With r²SCAN, we obtain for Na<sub>2</sub>LiRhH<sub>6</sub> (No. 164) a volume of 11.6 Å³/atom.

Calculations on Co6SiGe3 (Cm) (-3.6% uniaxial strain along [001]) with r²SCAN yield a volume of 12.0 Å³/atom.

With PET-MAD-S 1.6 (machine-learned potential), we obtain for monoclinic Ba<sub>2</sub>BiTaO<sub>6</sub> (-0.75% axial strain in the [001] direction) a volume of 15.7 Å³/atom.

Calculations on Pb<sub>3</sub>CdSe<sub>4</sub> (No. 38) (at a pressure of 1 GPa) with GFN1-xTB (tight binding) yield a volume of 25.2 Å³/atom.